## ordered Hf0.75Ti0.25SSe in Cm
rVV10 results
calculated smallest valence-to-conduction band gap at the same k-point: 0.185 eV

## (101) ordered W0.1Mo0.9 surface in P4/mmm, 9.2 Å film
DFT-HSE06 results
remark: doubtful
density of states within about 0.2 eV of the Fermi energy: 0.634 states/eV per atom

## (111) Zr2Hf6N surface in Fm-3m, 10.3 Å film
DFT-HSE06 results
work function: 4.67 eV

## ZnRb2P2Se6 in P-1
HISS results
calculated widest band gap in the vicinity of the Fermi level: 3.139 eV
calculated energy separation between the highest filled and lowest empty states: 3.139 eV

## KRbS in Pnma, Na on the Rb site, 1 in 8
DFT-PBEsol results
calculated widest band gap in the vicinity of the Fermi level: 2.212 eV
calculated energy separation between the highest filled and lowest empty states: 2.212 eV

## (001) IrTaSi surface in Pnma, 3.6 Å film
r2SCAN+D3(BJ) results
surface energy σ: 3.18 J/m2

## MgPt6Sn in P4/mmm, neutral Pt vacancy (next to 4 Mg and 8 Pt), 32-atom cell
DFT-PBEsol results
density of states within about 0.4 eV of the Fermi energy: 0.633 states/eV per atom

## (010) ordered CdS0.4Se0.4Te0.2 surface in Cm, 6.4 Å film
PET-OMAD-S (machine-learned potential) results
surface energy σ: 0.36 J/m2

## CdZnSSe in P3m1, neutral Se vacancy (site 1 of 4), 48-atom cell, from the pure elements
DFT-PBEsol results
E_form: 1.97 eV

## (110) AuNiTi2 surface in P4mm, 4.5 Å film
DFT-r2SCAN results
surface energy σ: 1.68 J/m2

## (10-11) Sn3Au2 surface in R-3c, 11.7 Å film
HSEsol+SOC results
remark: doubtful: it includes the strain energy of another functional's geometry
surface energy σ: 0.60 J/m2

## AlAg2Y3 in P4/mmm
DFT-r2SCAN results
lattice parameter a: 3.607 Å
unit cell dimension c: 10.95 Å
density: 5.938 g/cm^3
mean nearest-neighbour distance: 3.124 Å
mean nearest-neighbour (NN) distance of aluminum for a coordination number of 8: 3.135 Å

## (100) Pt4Rh3Ru2 surface in C2/m, 16.4 Å film
optB88-vdW results
remark: doubtful: it includes the strain energy of another functional's geometry
surface energy σ: 2.96 J/m2

## ordered ZnS0.4Se0.2Te0.4 in I-4m2
Stillinger-Weber (force field) results
lowest zone-centre optic mode frequency (negative when imaginary): 59.05 1/cm

## In2AlN2P in Imm2, (010) surface, 10.0 Å film
DFT-HSE06 results
density of states within about 0.2 eV of the Fermi energy: 0.069 states/eV per atom

## Ti2MoCo in Fm-3m
DFT (LDA) results
density of states within about 0.4 eV of the Fermi energy: 0.948 states/eV per atom